First-principles data

At the r2SCAN meta-GGA level, RhBe3 (space group I4/mmm) shows a theoretical density of 5.68 g cm⁻³ and a density of states at the Fermi energy of 0.242 per eV per atom. At the r2SCAN, of the electrons alone, at long wavelengths level, Cs3Pb2F7 (space group Pnma) shows a RI of 1.613 and a n_max − n_min of 0.023. According to r2SCAN+rVV10, Ba7PbCl16 (space group Fm-3m) has a V/N of 31.7 Å3/atom. At the r2SCAN+rVV10 level, scandium oxybromide (space group Pmmn) shows an interlayer slip barrier per unit area of 3.96 meV/Å^2 and an interlayer slip barrier (harder-to-shear interface if there are two) of 3.96 meV/Å^2.